Calculated properties

1. Si (001) (2×1 phase, H-capped elsewhere), band of the antisymmetric Ge-H stretch of GeH3 bonded to Ge (2 modes per cell) at the reacting site after the step Ge2H6(g) → Ge2H5* + H* (at the two atoms of one dimer (bare Ge and bare Ge)), 2.4 nm² supercell: DFT-PBEsol (remark: not checked against measurements; the product may have lower forms) I_IR per cell (E ⊥ surface) 65 km/mol
2. SiO₂(101) (α-cristobalite, 4.9 single silanols/nm²), band of the bend of OH bonded to Si (the higher in wavenumber of 2 such; one mode per cell) at the reacting site before the step O-Ru(C5H5)* + H2O → O-Ru(OH)* + CpH (earlier: RuCp2 binds at O-H and loses Cp as CpH), 1.6 nm² supercell: r²SCAN+rVV10 (remark: not checked against measurements) I_IR per cell (E ⊥ surface) 54 km/mol
3. W(110)-(2×1)-O surface, 0.5 ML O in threefold hollows, band of the skeletal bend at N bonded to two C and two W (mixed with the antisymmetric W-N stretch of N bonded to two C and two W; the lower in wavenumber of 2 such; one mode per cell) at the reacting site after the step SiMe3(NMe2) → SiMe3* + NMe2*, 1.1 nm² supercell: rev-vdW-DF2 (remark: not checked against measurements; the product may have lower forms) I_IR per cell (E ⊥ surface) 0.0 km/mol
4. (0001) face of beta-Si₃N₄ carrying 6.0 NH₂ sites and 6.0 NH sites per nm², band of the rock of NH2 bonded to Si (3 modes per cell) at the reacting site after the step N-H* + Hf(MeCp)2Me(OMe) → N-Hf(MeCp)2(OMe)* + CH4, 1.5 nm² supercell: rev-vdW-DF2 (remark: not checked against measurements; the product may have lower forms) I_IR per cell (E ⊥ surface) 2.9 km/mol
5. bare Ru(0001) surface, band of the torsion of CH3 bonded to N (6 modes per cell) at the reacting site after the step Ti(NMe2)4 → Ti(NMe2)3* + NMe2*, 1.0 nm² supercell: DFT-PBEsol (remark: not checked against measurements; the product may have lower forms) I_IR per cell (E ⊥ surface) 5.8 km/mol
6. amorphous InGaZnO₄ with 6.9 OH/nm², band of the O-H stretch of OH bonded to Ga and Ti (one mode per cell) at the reacting site after the step O-H* + TiCl4 → O-TiCl3* + HCl, 1.2 nm² supercell: DFT-PBEsol (remark: not checked against measurements; one small patch, and a learned potential made the glass; the product may have lower forms) I_IR per cell (E ⊥ surface) 19 km/mol
7. bare monoclinic HfO2(-111), band of the antisymmetric Si-Cl stretch of Cl bonded to Si (one mode per cell) at the reacting site after the step SiCl4 → SiCl3* + Cl*, 1.3 nm² cell: DFT-PBEsol (remark: not checked against measurements; the product may have lower forms) I_IR per cell (E ⊥ surface) 6.2 km/mol
8. hydroxylated α-Al₂O₃(0001) slab bearing 15.3 bridging OH per square nanometer of surface, band of the antisymmetric C-H stretch of CH3 bonded to Al (4 modes per cell) at the reacting site after the step O-SiMe3* + AlMe3 → O-AlMe2* + SiMe4 (earlier: SiMe3(NMe2) binds at O-H and loses NMe2 as HNMe2), 1.4 nm² supercell: DFT-PBEsol (remark: not checked against measurements; the product may have lower forms) I_IR per cell (E ⊥ surface) 20 km/mol
9. bare Mo(110), band of the C-N stretch of NH bonded to C and two Mo (mixed with the bend of CH bonded to two C and two Mo; one mode per cell) at the reacting site after the step aniline → NHPh* + H* (aniline dissociates at a bond to H), 1.1 nm² cell: DFT-PBEsol (remark: not checked against measurements; the product may have lower forms) I_IR per cell (E ⊥ surface) 0.2 km/mol